Mo₂C [Pbcn] / GGA-PBE / DOS near EF (about ±0.4 eV) 0.584 states/eV per atom